Simulation summary

Compound; Symmetry; Case; Method; Result
Li3ScAs2; P-3m1; -; HSE06; compression modulus 62 GPa
RbCsMgBrCl₃; No. 107; -; PBEsol; "orientationally averaged electronic relative permittivity ε_r,∞ 2.813; zero-frequency electronic refractive index (directional average) 1.677; optical birefringence (extraordinary minus ordinary) -0.007"
Mg₂BeHgZn₂TeS₅; No. 1; -; PBEsol; "orientationally averaged electronic relative permittivity ε_r,∞ 6.348; zero-frequency electronic refractive index (directional average) 2.519"
NaTlTe2; P-6m2; -; SCAN+rVV10; DOS within ~0.2 eV of E_F 0.058 states/eV per atom
MgBePb2P4; I-4; -; HSEsol; computed lowest direct bandgap 0.842 eV
InGaP₂; No. 156; -2.25% uniaxial strain along [1-100]; PBEsol; "E_strained − E_unstrained 3.980 meV/atom; σ (uniaxial, tension positive) -2.365 GPa"
SrGeV₂O₈; No. 12; -; HSE06+BSE; "binding energy E_bind of the lowest momentum-direct exciton 1.587 eV; lowest bright exciton energy 3.735 eV; real part of the complex refractive index at 589 nm with excitonic effects 2.000"
ScTi₃N₄; No. 65; -; PBEsol+DMFT; "maximum PM-phase persistent d-shell moment 0.093 Bohr magnetons; largest instantaneous d-shell magnetic moment 1.422 Bohr magnetons; quasiparticle mass renormalization 1.163"
BaAuNiAs2; I-4m2; -; r2SCAN+rVV10; DOS within ~0.2 eV of E_F 0.616 states/eV per atom
Ag₃AsSe₄; No. 215; -; AM05; heat of formation 0.05 eV/atom
PtPdTe₃S; No. 156; -; rev-vdW-DF2; computed VBM–CBM gap 0.00 eV
SrTbZn₂Ga₂; No. 164; -; HSE06; lowest optical-branch frequency at the BZ center (negative for an imaginary mode) 80.91 cm-1